Calculated properties

According to r2SCAN, Mn2Co3Zn in #65 has an absorption cross section per unit volume of a small sphere in water from 400 to 700 nm of 12 μm²/μm³ and an absorption cross section per unit volume of a small sphere in water from 700 to 1350 nm of 6.6 μm²/μm³. At the r2SCAN+rVV10 level, C5H6N2O5 in #2 shows a formation energy per atom of -0.71 eV atom⁻¹.